AlZr2Ti (P4/mmm) / EAM (force field) / compression modulus: 87 GPa
Pt₂Ta (I4/mmm) / HSE06 (remark: doubtful: it includes the strain energy of another functional's geometry) / formation energy per atom: -0.93 eV/atom
Cd₂BaS₃ (Immm), in the BaSr₂S₃ lattice / HSEsol / calculated E_g: 1.22 eV
C₂BiO₃ (C2/m), (100) in-plane biaxial strain of -2.4% / evGW@r2SCAN / calculated E_g: 4.57 eV
Au₂La₂S₅O (P1) / PBEsol (remark: doubtful) / ε(0): 18.3
Ag4Ta2AsPO12 (P1) / SevenNet-l3i5 (machine-learned potential) / transverse wave speed c_T in a polycrystalline solid: 1.814 km/s / θ_D from the mean sound velocity: 246.6 K
W3Ni2 (C2/m) / PBEsol / volume per atom: 13.5 A^3/atom
BiWO₄ (Pnc2) / optB88-vdW / calculated E_g: 0.00 eV